Q: What does r2SCAN meta-GGA give for the Ag2CuInS4 (100) surface [I-4] (thickness t = 11.2 Å)?
A: The WF is 5.5 eV.

Q: What does OFR2 give for a sheet of ordered MoSe1.5Te0.5 [C2/m] (1-layer slab) (remark: doubtful)?
A: The ionization potential (IP) is 5.4 eV.

Q: What does r2SCAN meta-GGA give for Nb3Se12I [P4/mnc]?
A: The elastic constant C44 is 0.54 GPa and the ν_VRH is 0.349.

Q: What does PET-OMat-S+D3(BJ) (machine-learned potential) give for Ga6Al9As2P10Sb3 [C2] (small pair separation)?
A: The defect pairing energy (negative when pairing is favourable) is 0.054 eV.

Task: estimate the r2SCAN meta-GGA result for Va_Si⁰ (site 2 of 2) in ZrTiPt2Si2 [P-4m2] (48-atom supercell, elemental reference states).
Answer: formation enthalpy 4.0 eV

Task: estimate the r2SCAN meta-GGA result for Va_Sc⁰ (site 2 of 5) in ordered Sc0.875Al0.125N [P2/m] (supercell of 32 atoms) (remark: doubtful: the moment doesn't fit the electron count, so bands are partly filled on this k-mesh).
Answer: net spin magnetic moment per cell 1.69 μB and largest on-site spin moment 0.193 μB

Q: What does HSE06 hybrid DFT give for the Mn2Fe (100) surface [C2/m] (thickness t = 4.3 Å)?
A: The electronic density of states near the Fermi level (within about 0.2 eV) is 0.719 states/eV per atom.

Task: estimate the PBEsol+D3 result for Ag2CdSiS2Se2 [Fmm2].
Answer: computed bandgap energy 0.6 eV

Q: What does r2SCAN meta-GGA give for Mg3ZrIr4 [P4/mmm]?
A: The lattice parameter a is 4.436 Å and the c-axis lattice parameter is 6.291 Å.

Task: estimate the DFT (PBEsol) result for the LaNiCuGa (11-20) surface [R3m] (thickness t = 8.4 Å).
Answer: electronic density of states near the Fermi level (within about 0.2 eV) 0.780 states/eV per atom

Q: What does HSE06 hybrid DFT give for a neutral Ga vacancy (11-fold site) in BaNi4Ga6 [P-6m2] (33-atom cell)?
A: The electronic density of states near the Fermi level (within about 0.4 eV) is 0.345 states/eV per atom.

Task: estimate the HISS result for the ordered Hf0.4Zr0.6C (100) surface [C2/m] (thickness t = 19.0 Å).
Answer: computed bandgap energy 0.0 eV

Task: estimate the GW (G0W0@PBEsol) result for Al2TaNbO8 [Cm].
Answer: computed bandgap energy 5.8 eV

Q: What does DFT-LDA give for a sheet of TaSSe [R3m] (1-layer slab)?
A: The electronic density of states near the Fermi level (within about 0.2 eV) is 0.817 states/eV per atom.

Task: estimate the DFT-LDA result for Na_Ge in Ge2N2O [Cm] (1 of 12 replaced).
Answer: net spin magnetic moment per cell 3 μB and largest on-site spin moment 0.281 μB

Q: What does DFT (PBEsol) give for Ba2Ag2Cu2Se3S [Cm]?
A: The hole effective mass (harmonic mean over directions) is 0.506 mₑ and the maximum phonon frequency at Γ (simulation cell) is 361.8 cm⁻¹.